PBEsol+SOC predicts that the (100) surface plane of BaPt2Al2 in #129 (6.6 Å thick layer) (remark: doubtful) has a N(E) within ~0.2 eV of EF of 0.430 states/eV per atom.
r2SCAN+SOC predicts that Nb6MnRh in Pm-3 has a N(E) within ~0.4 eV of EF of 0.843 states/eV per atom.
DFT (r2SCAN) gives the (010) surface plane of orthorhombic BeSiN2 (11.5 Å thick layer) an ionization energy of 6.6 eV.
DFT (r2SCAN) gives the (110) surface of AgAlO2 in I-42d (5.2 Å film) an electron affinity (EA) of 4.1 eV.
r2SCAN+rVV10 predicts that Hg2Zn3S5 in Imm2 has a calculated E_gap of 1.0 eV.
DFT (PBEsol) predicts that HfGe2SiO8 in #71 has a bulk modulus B0 of 230 GPa.
DFT (LDA) predicts that SrSiF in #12 (remark: doubtful) has an electron effective mass of 0.28 m0.
DFT (PBEsol) gives Ba substituting for K in KCu4S3 in P4/mmm (1 in 4) a substitution energy E_sub of -2.0 eV.
hybrid DFT (HSE06) predicts that ErCoGa5 in #123 has a N(E) within ~0.4 eV of EF of 0.510 states/eV per atom, a spin polarisation of the electronic states near the Fermi level of -56.70 % and a largest atomic spin magnetic moment of 2.531 Bohr magnetons.
HISS predicts that a neutral missing La atom (v_La) in B2 LaIn (simulation box of 32 atoms) has a N(E) within ~0.4 eV of EF of 0.487 states/eV per atom.
DFT (PBEsol) gives Y4AgAl3 in #123 a N(E) within ~0.2 eV of EF of 0.611 states/eV per atom, an arithmetic mean of the Voigt and Reuss shear moduli of 31.31 GPa, a Hill-averaged Young's modulus of 81.57 GPa, an elastic modulus C11 of 87.07 GPa, an elastic modulus C12 of 54.69 GPa and an elastic modulus C13 of 63.30 GPa.
hybrid DFT (HSE06) gives the (010) surface of NaHgSe in C2/m (8.0 Å film) an avg. NN distance rNN of 2.600 Å, a z_max − z_min of the slab's atomic positions of 5.471 Å and a closest atom–atom distance of 2.464 Å.